First-principles data

LiAlSe2 (P-3m1)
functional: PET-MAD-S 1.6 (machine-learned potential)
ΔEf: -1.2 eV per atom

TaMn3S8 (R-3m)
functional: HSE
remark: doubtful: it includes the strain energy of another functional's geometry
ΔEf: -0.7 eV per atom

SrYInSnO6 (No. 146)
functional: SOGGA
remark: doubtful: it includes the strain energy of another functional's geometry
ΔEf: -2.4 eV per atom

MoCu2 (No. 139)
functional: HSE
ΔEf: 0.3 eV per atom

Ni3Ag3Sn2 (No. 187)
functional: r²SCAN
ΔEf: 0.1 eV per atom

Ba4P2IBr (P2/m)
functional: r²SCAN
ΔEf: -1.8 eV per atom

CaCd2As2 (P-3m1)
functional: LDA
ΔEf: -0.6 eV per atom

CaYCuZn (F-43m)
functional: SG4
ΔEf: -0.2 eV per atom

Ti3NbSi8 (No. 8)
functional: r²SCAN
ΔEf: -0.5 eV per atom

VMoGe4 (No. 65)
functional: r²SCAN
ΔEf: -0.1 eV per atom

Ta4WMoCu2 (No. 38)
functional: HSE
remark: doubtful: it includes the strain energy of another functional's geometry
ΔEf: 0.0 eV per atom

Ca4PbTeSe4 (No. 87)
functional: GGA-PBEsol
ΔEf: -1.7 eV per atom